Computed values

Task: estimate the r2SCAN+rVV10 result for CdSe(110) (F$\bar{4}$3m) on a Lu$_{2}$O$_{3}$(110) (Ia$\bar{3}$) substrate.
Answer: work of separation per unit area 0.715 J m-2, minimum atom–atom distance between film and substrate 2.21 Å and interface dipole (ID) 1.80 eV

Q: What does r2SCAN+rVV10 give for YSi$_{2}$(11$\bar{2}$0) (P6/mmm) on a Mo$_{5}$Si$_{3}$(100) (I4/mcm) substrate?
A: The work of separation per unit area is 3.00 J m-2, the minimum atom–atom distance between film and substrate is 2.48 Å and the contact potential difference is -0.511 eV.

Q: What does r2SCAN+rVV10 give for MnTe(0001) (P6$_{3}$/mmc) on an AlAs(111)A (F$\bar{4}$3m) substrate?
A: The work of separation per unit area is 1.27 J m-2, the minimum atom–atom distance between film and substrate is 2.55 Å and the interface dipole (ID) is 0.906 eV.

Task: estimate the r2SCAN+rVV10 result for Cu$_{3}$Sn(100) (Pmmn) on a Cu$_{2}$CdSiTe$_{4}$(110) (I$\bar{4}$2m) substrate (remark: this method failed a lab check: work of separation).
Answer: work of separation per unit area 0.934 J m-2

Q: What does r2SCAN+rVV10 give for P63mc CdS(10-10) on P21/c GeS2(001)?
A: The work of separation per unit area is 0.234 J m-2, the minimum atom–atom distance between film and substrate is 2.98 Å and the interface dipole (ID) is 0.441 eV.

Q: What does r2SCAN+rVV10 give for W(110) (Im$\bar{3}$m) on a Hf$_{3}$Te$_{2}$(001) (I4/mmm) substrate?
A: The work of separation per unit area is 1.44 J m-2, the minimum atom–atom distance between film and substrate is 2.73 Å and the contact potential difference is 0.988 eV.

Task: estimate the r2SCAN+rVV10 result for Fm-3m TaC(100) on P-3m1 Ge2Sb2Te5(0001) (remark: this method failed a lab check: work of separation).
Answer: work of separation per unit area 0.633 J m-2

Q: What does r2SCAN+rVV10 give for Fm-3m LiBr(100) on Fm-3m RbF(100), fit 2?
A: The work of separation per unit area is 0.276 J m-2, the minimum atom–atom distance between film and substrate is 1.76 Å and the interface dipole (ID) is 1.54 eV.